Computed values

1. SrPbZrTiO₆ [Pmm2]: DFT (PBEsol) (remark: doubtful: it includes the strain energy of another functional's geometry) mixing energy relative to SrPbTi₂O₆ and SrPbZr₂O₆ in the P4mm structure 0.577 meV/atom